According to HSE06 ΔSCF on r2SCAN+rVV10 geometries, an O atom (in C3H9O3Si; bonded to C and Si; accepting an H bond from O) of the adsorbed product of the step O-H* + SiPh(OMe)3 → O-Si(OMe)3* + C6H6 on amorphous SiO₂ surface at a coverage of 4.1 OH per nm² (at a coverage of 0.69/nm²) (remark: its lab check passed, but had no case like this; one small patch, and a learned potential made the glass; the surface is metastable, as it has a lower form; the product may have lower forms) has an O 1s BE (vs. E_vac of the adsorbate-free surface, one-point calibration to experiment) of 538.52 eV and an O 1s binding energy shift relative to the substrate peak of 0.35 eV.